Calculated properties

InGeSe3 [R-3], temperature: 300, grain: 20 by Boltzmann equation in r²SCAN+rVV10 → mean lattice thermal conductivity at 300 K by the Boltzmann equation in r2SCAN 3.52 W/(m K), lattice thermal conductivity in its worst direction at 300 K by the Boltzmann equation in r2SCAN 1.20 W/(m K), ratio of the best direction's lattice thermal conductivity to the worst's at 300 K by the Boltzmann equation in r2SCAN 3.91, mean width of the phonons, as a share of their frequency, at 300 K by the Boltzmann equation in r2SCAN 1.84 %, share of the lattice thermal conductivity that is tunnelling between modes at 300 K by the Boltzmann equation in r2SCAN 3.29 %, mean lattice thermal conductivity in r2SCAN with dispersion forces at 300 K in grains of 20 nm 1.26 W/(m K)